Calculated properties

According to r²SCAN molecular dynamics, the recoil ejection of HfF from the surface of a-HfO2 carrying 6.7 OH nm⁻², 6.7 nm⁻² of which were then replaced by F (kick along the outward normal to the group HfF as a whole, which has 2 Hf-O and 3 Hf-F bonds to the surface and whose Hf lies 1.90 Å below the highest atom, 1.19 nm² cell at 0 K, one trajectory after a recoil of 16.91 eV, the departing fragment being the kicked atoms with any ligands that hung on them, less any that have broken away) (remark: a learned potential made the glass) has an inward force on the departing fragment at 173.86 fs of 2.68 eV/Å and an inward force on the departing fragment at 222.71 fs of 0.82 eV/Å.